## BaRhZn3 in Pm-3m
DFT (r2SCAN) results
DOS at the Fermi level: 0.51 per eV per atom

## Pa7Tl in Fm-3m
DFT (r2SCAN) results
DOS at the Fermi level: 1.65 per eV per atom

## Sr2Al3 in Fdd2
DFT (r2SCAN) results
DOS at the Fermi level: 0.65 per eV per atom

## CuAgZn6 in P4/mmm
DFT (r2SCAN) results
DOS at the Fermi level: 0.19 per eV per atom

## CrB-type LaGa in Cmcm
DFT (r2SCAN) results
DOS at the Fermi level: 0.65 per eV per atom

## TiV2Al3 in Cmmm
DFT (r2SCAN) results
DOS at the Fermi level: 0.48 per eV per atom

## Sc4MgIn3 in Pmma
DFT (r2SCAN) results
DOS at the Fermi level: 0.49 per eV per atom

## Ag7Au in Fm-3m
DFT (r2SCAN) results
DOS at the Fermi level: 0.24 per eV per atom

## Sr2AgGa5 in Cmcm
DFT (r2SCAN) results
DOS at the Fermi level: 0.34 per eV per atom

## Sc2FeC2 in Pnma
DFT (r2SCAN) results
DOS at the Fermi level: 0.35 per eV per atom

## La8CoNiRu2 in P2/m
DFT (r2SCAN) results
DOS at the Fermi level: 0.71 per eV per atom

## ZrNi5P2 in Immm
DFT (r2SCAN) results
DOS at the Fermi level: 0.75 per eV per atom

## GdCuSi in P63/mmc
DFT (r2SCAN) results
DOS at the Fermi level: 0.46 per eV per atom

## CrB-type manganese monoboride
DFT (r2SCAN) results
DOS at the Fermi level: 0.31 per eV per atom

## Ba3Pd2 in R-3
DFT (r2SCAN) results
DOS at the Fermi level: 0.58 per eV per atom

## V2Pd13 in P-1
DFT (r2SCAN) results
DOS at the Fermi level: 0.88 per eV per atom

## Hf2Zr in Cmcm
DFT (r2SCAN) results
DOS at the Fermi level: 0.64 per eV per atom

## YSb2 in C2/m
r2SCAN+rVV10 results
DOS at the Fermi level: 0.27 per eV per atom

## Pd2Cu3Zn4 in C2/m
DFT (r2SCAN) results
DOS at the Fermi level: 0.25 per eV per atom

## Nb4W3 in Cm
DFT (r2SCAN) results
DOS at the Fermi level: 0.75 per eV per atom

## HfZrAg2Ge4 in P4mm
DFT (r2SCAN) results
DOS at the Fermi level: 0.37 per eV per atom

## La6Bi2Te3S in C2/m
r2SCAN+rVV10 results
DOS at the Fermi level: 0.33 per eV per atom

## MoMnFe2 in F-43m
DFT (r2SCAN) results
DOS at the Fermi level: 0.72 per eV per atom

## Y2Pd5Ge2 in P4/mmm
DFT (r2SCAN) results
DOS at the Fermi level: 0.32 per eV per atom